DFT results

ordered In0.25Al0.75As in P-43m, substitutional Ca on the In site (Ca_In), ordered phase of the alloy; DFT (r2SCAN); unpaired electrons (charge 0) 1; unpaired electrons (charge -1) 0.0
zinc blende BP in F-43m, substitutional Pb on the B site (Pb_B); DFT (r2SCAN); unpaired electrons (charge +1) 0.0; unpaired electrons (charge 0) 1; local moment on the Pb atom (charge 0, in its PAW sphere) 0.03 μB